DFT results

At the r2SCAN level, tetragonal RbBeSb (#129) shows a net magnetic moment of 0.00 μB per atom.
According to r²SCAN+rVV10, Bi2CdS4 (C2/m) has a net magnetic moment of 0.00 μB per atom.
According to r²SCAN+U+rVV10, CoInF7 (Imm2) has a net magnetic moment of 0.00 μB per atom.
At the r²SCAN+rVV10 level, orthorhombic Fr₂Te (#62) shows a net magnetic moment of 0.00 μB per atom.
According to LDA, VPtSi (Pnma) has a net magnetic moment of 0.00 μB per atom.
According to r2SCAN, Mn3Zn2Ga (P-3m1) (remark: the magnetic order is undecided) has a net magnetic moment of 0.56 μB per atom.
According to PBEsol, HfFeP (Pnma) has a net magnetic moment of 0.00 μB per atom.
At the r2SCAN level, rhombohedral Ti₆Ge (#166) shows a net magnetic moment of 0.00 μB per atom.
At the r2SCAN level, rhombohedral Mo₃N₂ (#166) shows a net magnetic moment of 0.00 μB per atom.
According to r2SCAN, cubic Ti₇Mn₈Al (#221) has a net magnetic moment of 0.55 μB per atom.
According to r²SCAN+U, CuNiPtO4 (P4122) (remark: the magnetic order is undecided) has a net magnetic moment of 0.14 μB per atom.
According to r²SCAN+U, Ac4NiMn3O12 (R-3) has a net magnetic moment of 0.65 μB per atom.
At the r2SCAN level, Mn2Co4Ga (Amm2) shows a net magnetic moment of 1.73 μB per atom.
According to r²SCAN+rVV10, monoclinic RbInTe₂ (#15) has a net magnetic moment of 0.00 μB per atom.
At the PBEsol level, orthorhombic VNiGe (#62) shows a net magnetic moment of 0.00 μB per atom.
At the r2SCAN level, orthorhombic TaCoB₂ (#63) shows a net magnetic moment of 0.00 μB per atom.